First-principles data

r²SCAN predicts that interstitial hydrogen in amorphous InGaZnO₄ quenched at 270 K/ps (q = -1, H attached to an O that binds Zn at 2.15 Å, In at 2.18 Å and In at 2.37 Å, with the second-nearest O 1.81 Å from H) (remark: a learned potential made the glass; this method's wavenumbers just missed their lab check) has an O-H stretching mode frequency (harmonic) of 3479 1/cm, an O–H distance of 0.977 angstrom and a net Bader charge of H of 0.59 e.